Crystal; Symmetry; Theory; Remark; Result
BaFeTeO6; P312; GGA-PBEsol; "doubtful; without LO-TO splitting"; top optical phonon 668 cm⁻¹
Sc2Ni2Si; Immm; vdW-DF2; -; energy of formation -0.6 eV per atom